First-principles data

Compound & Space group & System & Method & Remark & Result & observed \\
\hline
PbSiGe$_2$ & P1 & P1 site ordering, fraction of unlike pairs = 58% & GGA-PBEsol & doubtful: it includes the strain energy of another functional's geometry & total energy with respect to the Cm-ordered phase 19.97 meV atom⁻¹ & - \\
NbGe & F-43m & - & MS2 & - & volume 24 Å3/atom & - \\
K2TeOF4 & Cmcm & - & PBE+D3 & - & calculated E$_g$ 4.8 eV & - \\
γ-GaSe & - & under biaxial strain of +2.4% in the (0001) plane & r2SCAN+D3(BJ) & - & electron effective mass 0.12 mₑ & unstrained GaSe (phase not stated): electron mass = 0.5 m_e (in the basal plane, indirect-gap conduction band minimum) \\